Calculated properties

With B2GP-PLYP-D3(BJ)//ωB97X-D3(BJ), we obtain for the gas-phase dissociative ionization e⁻ + HfH3Cl → HfH3 + Cl⁺ + 2 e⁻ (remark: not checked against measurements) a thermochemical threshold energy at 0 K of 18.52 eV.
With RPBE ΔSCF on r2SCAN+rVV10 geometries, we obtain for an N atom (in C8H23N4Zr; bonded to 2 C and Zr, and to W of the surface; one of 2 alike) of reacted Zr(NMe2)4 (split into C8H23N4Zr (on W) and H (on W)) on pristine tungsten (110) substrate (surface concentration Γ = 0.88 nm⁻²) (remark: not checked against measurements; other products may be lower) a core-level N 1s binding-energy shift (relative to N bonded to 2 C and Zr in gaseous Zr(NMe2)4, after adding the adsorbate-free surface's work function) of 0.56 eV.
With transition-state theory on r2SCAN+rVV10, we obtain for the reaction [C2H2N3]* + Ru(EtCp)2 → EtCp* + [C2H2N3]Ru(EtCp)* (Ru(EtCp)2 = bis(ethylcyclopentadienyl)ruthenium) at a full inhibitor layer of 1,2,4-triazole (bound by triazole → C2H2N3* + ½ H2; 5.6 per nm²), less one molecule per cell, on pristine (100) surface of TiN (1.78 nm² supercell, gas pressure 10 Pa) (remark: not checked against measurements; a lower path may exist; from a constrained structure, not a true saddle; the final products' energy is unknown; with estimated vibrations) a log10 of the net rate per site in s⁻¹, ignoring competing reactions (150 °C) of -56.2, a log10 of the net rate per site in s⁻¹, ignoring competing reactions (250 °C) of -45.7 and a log10 of the net rate per site in s⁻¹, ignoring competing reactions (350 °C) of -38.4.
With HSE06 on r2SCAN+rVV10 geometries, we obtain for the tetragonal polymorph of Hf₀.₅Zr₀.₅O₂ (P42/nmc) with silicon replacing 6.25% of the host cations (coherent with the (111) plane of the polar phase at -3% biaxial strain, in its own most stable orientation, one SQS supercell (Hf₁₅Zr₁₅Si₂O₆₄)) (remark: not checked against measurements; the tetragonal cell is distorted, and is tetragonal only on average) a computed band gap (counting any defect levels) of 5.79 eV.